Computed values

LAK on r2SCAN geometries gives a Ga atom (bonded to 4 O; 3.61 Å from the defect) at an O vacancy (charge +2; the missing O was bonded to 3 In and 1 Ga; nearest metals Ga at 2.1 Å, In at 2.3 Å, In at 2.6 Å, In at 2.6 Å and Ga at 3.3 Å) in amorphous InGaZnO4 of low density (5.53 g/cm³) (remark: such values missed their lab check; a learned potential made the glass; includes a lasting rearrangement of the glass; the sign means little, as η is near 1) a quadrupole coupling C_Q of ⁷¹Ga of -27.8 MHz.

optB88-vdW//r2SCAN+rVV10 predicts that the reaction MoOCl4 → MoOCl4* (with its Mo=O added across a bond of the surface's Si, which opens) on amorphous SiO2 with 4.1 Si-CH3 per nm² (1.45 nm² cell) (remark: not checked against measurements; may include the release of crowding strain; one patch of a glass that a learned potential made; the slab may have a lower form) has a reaction energy (from the separated reactants to the adsorbed products) of 0.09 eV.